DFT results

| compound | symmetry | method | formation energy per atom [eV atom⁻¹] |
|---|---|---|---|
| Ag2HfIrO5 | P1 | DFT (r2SCAN) | -1.58 |